Calculated properties

Task: estimate the PBEsol on r2SCAN geometries result for Ga diffusion via vacancies in rhodium monosilicide (Pnma) (on Si's site, paired with a vacancy of Si, axes b < a < c) (remark: not checked against measurements; activation energies built on it missed their lab check).
Answer: energy barrier for migration parallel to [010] 0.91 eV, upper-bound activation energy for migration in three dimensions 1.99 eV and highest saddle-point energy for solute jumps, relative to the most stable solute–vacancy pair 0.86 eV

Task: estimate the r2SCAN result for a nearest-neighbor In_Hf–S_O pair in baddeleyite-type hafnium dioxide (charge -1, on the O site with 3 Hf at 2.04 to 2.14 Å).
Answer: net Bader charge of one hafnium atom located 3.9 Å from the centre of the defect 2.64 e, net Bader charge of one oxygen atom located 4.5 Å from the centre of the defect -1.36 e and net Bader charge of one oxygen atom located 4.8 Å from the centre of the defect -1.29 e

Q: What does r2SCAN ΔSCF on r2SCAN+rVV10 geometries give for an Al atom (in C2H6Al; bonded to 2 C, and to 2 As of the surface) of the adsorbed product of the step AlMe3 → AlMe2* + Me* on bare GaAs(110) (coverage 0.74 per nm²) (remark: its lab check passed, but had no case like this; its calibration, in a metal, may not carry over; the product may have lower forms)?
A: The Al 2p3/2 binding energy (referenced to the vacuum level of the adsorbate-free surface, calibrated to one measured line) is 78.01 eV.

Task: estimate the r2SCAN+rVV10 result for a shorted parallel-plate capacitor made of (0001)-oriented WZ AlN and (001)-oriented, nickel-terminated NiSi2 electrodes (8 cation planes thick, fluorite-type NiSi2 strained to fit the film, abrupt single-domain model, polarized from bottom to top, with one N vacancy in the outermost layer at the bottom interface, one per 75 Å², neutral cell, planes counted from the interface that the polarization points away from) (remark: not checked against measurements; an electrode reconstructed).
Answer: local density of states at the Fermi energy in cation plane 1 0.0060 per eV per cation, local density of states at the Fermi energy in cation plane 2 0.00044 per eV per cation, local density of states at the Fermi energy in cation plane 3 4.4e-05 per eV per cation, local density of states at the Fermi energy in cation plane 4 8.1e-06 per eV per cation, local density of states at the Fermi energy in cation plane 5 3.7e-05 per eV per cation and local density of states at the Fermi energy in cation plane 6 0.00036 per eV per cation

Task: estimate the harmonic transition-state theory on r2SCAN+rVV10//rev-vdW-DF2 result for the reaction Ru(Cp)* → Ru(cyclo[CCHCHCHCH])* + H* on Ru(10-11) (remark: the same calculation in rev-vdW-DF2 missed its lab check on barriers; an adsorbate's ring lies on the surface, and has nearly left its metal).
Answer: 300 °C reverse rate constant per site at unit coverages, log10(k/s⁻¹) 2.6

Task: estimate the HSE06-D3(BJ)//r2SCAN+rVV10 result for the reaction Si* + 4 CH3SH(g) → Si vacancy holding 4 H + Si(SCH3)4(g) at a top Si atom (originally bonded to 4 O) on amorphous SiO2 at a free-OH density of 1.4 nm⁻² (1.45 nm² cell) (remark: r2SCAN+rVV10 missed its lab check on which materials etch; a state may be metastable; another Si also takes a fifth neighbour, which the equation doesn't show; one patch of a glass that a learned potential made; the site is in a strained three-membered ring; the surface is metastable, as it has a lower form).
Answer: overall energy of reaction per atom etched -1.10 eV

Q: What does r2SCAN+rVV10//rev-vdW-DF2 give for the reaction C2H6* → 2 CH3* on Al/Cu-terminated η2-CuAl(001) (axes b < c < a) (remark: the same calculation in rev-vdW-DF2 missed its lab check)?
A: The activation energy (E_a) relative to the adsorbed reactant state is 2.32 eV and the energy of the activated complex relative to the reactant in the gas phase is 2.08 eV.

Task: estimate the r2SCAN on HSE06 geometries result for vanadium (V, which isn't a vacancy) on Ti's site in anatase TiO2 (I41/amd) (charge +2, spin 1/2, about C1 symmetry, nucleus: O with 1 V at 1.79 Å and 2 Ti at 2.08 to 2.10 Å, 2.62 Å from the atom with the most spin) (remark: a lower, rearranged state exists; in a test radical the isotropic part was over 25% off the all-electron value).
Answer: ¹⁷O hyperfine coupling (A_xx + A_yy + A_zz)/3 -11.6 MHz and anisotropic ¹⁷O hyperfine coupling constant b (A∥ = a + 2b) -9.34 MHz

Task: estimate the RPBE ΔSCF on r2SCAN+rVV10 geometries result for a C atom (bonded to H and 2 C, and to Ta of the surface; one of 2 alike) of intact adsorbed HfCp(NMe2)3 on clean Ta(110) (coverage 0.81 per nm²) (remark: not checked against measurements; partly dissociated, with a bond stretched by over 18%).
Answer: core-level C 1s binding-energy shift (relative to C bonded to H, 2 C and Hf in gaseous HfCp(NMe2)3, after adding the adsorbate-free surface's work function) -0.54 eV

Q: What does HISS give for the point defect Hg_Mg in rock-salt magnesia (net spin 0 μB at charge 0 and 1 μB at charge -1) (remark: such values missed their lab check)?
A: The E(q = 0, R_eq of q = -1) − E(q = 0, R_eq of q = 0) is 1.40 eV, the mean number of phonons emitted (Huang–Rhys factor) on relaxing in charge state 0 from the charge -1 geometry is 18, the effective harmonic phonon energy of the q = 0 potential energy curve in the 0/-1 configuration coordinate diagram is 73 meV, the E(q = -1, R_eq of q = 0) − E(q = -1, R_eq of q = -1) is 1.32 eV, the mean number of phonons emitted (Huang–Rhys factor) on relaxing in charge state -1 from the charge 0 geometry is 18 and the effective harmonic phonon energy of the q = -1 potential energy curve in the 0/-1 configuration coordinate diagram is 71 meV.

Q: What does HSE06 give for a nearest-neighbor F_O–Hf_Al pair in corundum (aluminium oxide) (charge +1, spin 1/2, about C1 symmetry, nucleus: Al with 6 O at 1.81 to 1.99 Å, 3.55 Å from the atom with the most spin)?
A: The aluminum-27 nuclear quadrupole coupling eQV_zz/h is -4.60 MHz, the nuclear quadrupole coupling asymmetry η is 0.39, the site spin magnetisation (Voronoi-cell integration) is 0.005 electrons, the integrated s spin density inside the atomic PAW sphere is 0.002 electrons, the p-orbital spin population in the atom's PAW sphere is 0.002 electrons and the d contribution to the site's PAW-sphere spin magnetisation is 0.001 electrons.

Task: estimate the LAK with a full core hole on r2SCAN geometries result for an O atom (neighbours Ga at 1.79 Å (which has 4 O), In at 2.08 Å (5 O), In at 2.11 Å (6 O)) in amorphous multicomponent oxide with In, Ga and Zn cations in a mole ratio of 2:3:1 (defect-free, quenched sample 8, 1 eV broadening, energy scale calibrated to ZnO's measured peak) (remark: not checked against measurements; a learned potential made the glass).
Answer: cross section at the 1st of 3 maxima in the O K-edge NEXAFS spectrum 1.11 Mb, O K-edge absorption cross section at the 2nd of 3 peaks 0.82 Mb and O K-edge absorption cross section at the 3rd of 3 peaks 0.54 Mb

Q: What does HSE06 on r2SCAN geometries give for a Ga atom (bonded to 4 O; 3.35 Å from the defect) at an O vacancy (charge +2; the missing O was bonded to 1 Ga and 3 Zn; nearest metals Ga at 2.2 Å, Zn at 2.7 Å, Zn at 2.8 Å, Zn at 2.8 Å and Zn at 3.1 Å) in amorphous oxide of Ga and Zn in the atomic ratio 1:1 (remark: such values missed their lab check; a learned potential made the glass; includes a lasting rearrangement of the glass)?
A: The ⁷¹Ga quadrupole coupling constant (C_Q) is 10.3 MHz.

Q: What does r2SCAN give for near-interfacial O_i defect in an a-HfO2/a-InGa3Zn2O8 stack (1.0 Å into the amorphous InGa3Zn2O8 from interface 2, bonded to 1 Hf + 1 In + 2 O at charge +2, bonded to 2 Hf + 1 In at charge -2, Fermi level at the VBM of amorphous InGa3Zn2O8, against O2 molecules) (remark: one site in one model; not checked against measurements)?
A: The formation energy of the +1 charge state is 0.21 eV and the formation energy of the 0 charge state is 0.40 eV.

Q: What does rev-vdW-DF2 give for the reaction Al(CH3)2Cl* → Al(CH3)2* + Cl* on Al-terminated Al3Ta(110) precovered with 5.7 I per nm² (1.4 nm² cell) (remark: this method missed its lab check on clean surfaces' barriers; the layer rearranges into a higher form than its reference, and a lower one may exist)?
A: The activation energy (E_a) relative to the adsorbed reactant state is 0.63 eV.

Q: What does RPBE give for a single Al atom adsorbed at the B step edge (triangular microfacet) of Mg(0001) (remark: the same calculation in r2SCAN+rVV10 missed its lab check on metal adatoms; the adatom is metastable, as it's lower once it enters or rearranges the surface)?
A: The E_ad at the lower side of the step edge (isolated-atom reference, negative = stable) is -2.715 eV.

Task: estimate the DD-PBE0 on HSE06 geometries result for Sb on Sn's site next to Zn on Sn's site in rutile SnO2 (P42/mnm) (charge 0, spin 1/2, about Cs symmetry, nucleus: Sn with 6 O at 2.01 to 2.08 Å, 4.69 Å from the atom with the most spin) (remark: the isotropic part lacks core polarization).
Answer: isotropic ¹¹⁹Sn hyperfine coupling constant A_iso 15.7 MHz and anisotropic part (A∥ − a)/2 of the ¹¹⁹Sn hyperfine interaction 0.35 MHz

Task: estimate the HSE06 on r2SCAN geometries result for an O atom (bonded to 1 In and 2 Ga; to 2 In and 2 Ga without the defect; 3.63 Å from the defect) at an O vacancy holding one H (charge -1; as H on metal; the missing O was bonded to 1 In and 3 Ga; nearest metals Ga at 1.7 Å, Ga at 1.9 Å, Ga at 2.2 Å, In at 2.5 Å and Ga at 3.4 Å) in amorphous oxide of In and Ga in the atomic ratio 1:2 (remark: such values missed their lab check; a learned potential made the glass; it may ionize in a larger cell; metals trap two of the electrons, and in HSE06 such forms are almost never as stable as charge +1).
Answer: ¹⁷O quadrupole coupling C_Q (eQV_zz/h) 5.54 MHz

Task: estimate the ωB97M-V//r2SCAN+rVV10 result for the ligand transfer F* + SiCl4 → Cl* + SiFCl3, which hands Cl to a top Ga atom (originally bonded to 5 F) on amorphous GaF3 (1.39 nm² cell) (remark: r2SCAN+rVV10 missed its lab check on barriers; one site of one small amorphous model).
Answer: energy barrier from the adsorbed state 0.42 eV, energy of the transition state relative to the isolated reactants -0.10 eV, reverse activation barrier relative to the adsorbed products 1.26 eV and effective barrier including desorption, defined as the largest rise from any state to a later state 0.43 eV

Q: What does LAK ΔSCF on r2SCAN geometries give for a Zn atom (with a share of the trapped electrons; neighbours O at 2.02, 2.04 and 2.04 Å; nearest metal In at 2.57 Å; 2.3 Å from the defect) at interstitial H (charge -1; as a hydroxyl; nearest metals Zn at 2.3 Å, Ga at 2.3 Å, In at 2.5 Å, Ga at 2.8 Å and Ga at 3.0 Å) in amorphous multicomponent oxide with In, Ga and Zn cations in a mole ratio of 1:4:1 (remark: not checked against measurements; a learned potential made the glass; metals trap two of the electrons, and in HSE06 such forms are almost never as stable as charge +1; without the cell's charged background, about 0.2 eV higher per unit of positive charge)?
A: The ΔBE(Zn 2p) relative to the Zn mean in the defect-free film is 0.04 eV.

Task: estimate the DLPNO-CCSD(T)/CBS//B3LYP-D4 plus ωB97M-V/SMD solvation result for the aqueous cleavage of the Si-O bond of Si(OH)2-O in the ring Si(OH)2O(SiH2O) (a cluster model of strained SiO2) by two HF (3 further explicit waters, etchant at 1 mol/L, its parts already together, associative path) (remark: this method missed its lab check).
Answer: ΔG‡ at 25 °C (maximum rise in G from the reactants or any prior minimum) 42.0 kJ mol⁻¹ and log₁₀(k_TST/s⁻¹) per bond (25 °C, [preassociated etchant] = 1 M) 5.4

Q: What does RPBE ΔSCF on r2SCAN+rVV10 geometries give for a C atom (bonded to 2 O and C) of intact adsorbed acetic acid on clean Cu(100) (coverage 0.99 per nm²) (remark: not checked against measurements)?
A: The C 1s CLS (reference: C bonded to 2 O and C in AcOH gas, adsorbate-free surface WF added) is -2.99 eV.

Q: What does PBEsol on r2SCAN+rVV10 geometries give for a shorted capacitor of wurtzite AlN (0001) between NiAl(110) electrodes (8 cation planes thick, CsCl-type NiAl strained to fit the film, abrupt single-domain model, polarized from bottom to top, with one N moved from the film's outermost layer into the electrode at the bottom interface, one per 42 Å², neutral cell) (remark: not checked against measurements; the electrode is strained by up to 6.0%; an electrode reconstructed)?
A: The film-to-electrode N transfer energy ΔE is 3.50 eV.

Task: estimate the r2SCAN result for an added carbon atom in amorphous Ti42C17N41 (in one cell, at the highest saddle of the easiest endless path, with nearby atoms N 2.03, Ti 2.05, Ti 2.08, Ti 2.10, Ti 2.21, N 2.27, Ti 2.30 Å away) (remark: a learned potential made the glass).
Answer: partial charge on carbon from Bader analysis -1.25 e, C partial volume (approx.) 6.3 Å3 and largest displacement of any host atom (here N) 0.96 angstrom